Crystal; Space group; Case; Functional; Remark; Result
NiCoAs₄; P2₁/c; double counting: fixed, bands: r2scan, kelvin: 600; r2SCAN+DMFT at 600 K with a fixed double counting; with mostly assumed scattering; paramagnetic DMFT electronic thermal conductivity at 600 K 21.2 W m⁻¹ K⁻¹
Al₄Be₆NaSbO₁₅; R3m; -; r2SCAN meta-GGA; -; net spin moment 0.00 Bohr magnetons per atom
InPbSeI; Pmn2₁; -; Boltzmann equation in r2SCAN+rVV10; -; mean relative phonon linewidth at 300 K (BTE, r2SCAN) 11.20 %
Be; R3̄m; -; vdW-DF3-opt2; -; net spin moment 0.00 Bohr magnetons per atom